Simulation summary

Ca2RhCuGa [Imm2] (at a pressure of 1.5 GPa) was studied in HSE, where its computed band gap equals 0.00 eV.
Cs2ScAlTe4 [C2] (+1% (001) biaxial strain) was studied in r²SCAN, where its volume equals 44.6 Å³ per atom.
Within PET-OMAD-S (machine-learned potential), Ta2NbIr [Ama2] is found to have a volume of 16.7 Å³ per atom.
ordered Si0.5Sn0.5 [P3m1] (+2.4% (10-10) biaxial strain) was studied in HSE, where its computed band gap equals 0.00 eV.
Within HSE, cotunnite-type PbBr2 [Pnma] (at 2 GPa) is found to have a computed smallest direct gap of 4.172 eV. Experiment gives PbBr2 (Pnma) at ambient pressure a band gap of 4.23 eV (from exciton spectrum).
HfIr2Zn [Fm-3m] was studied in r²SCAN, where its electron-phonon coupling constant λ equals 0.043 and its electrons' mean free path at 300 K equals 75.51 nm.
Within HSE, ZrZn5 [Cmmm] is found to have a formation energy of -0.18 eV per atom.
CaAgGa3 [I-4m2] (in the unit cell of CaMgGa3) was studied in WC, where its computed band gap equals 0.00 eV.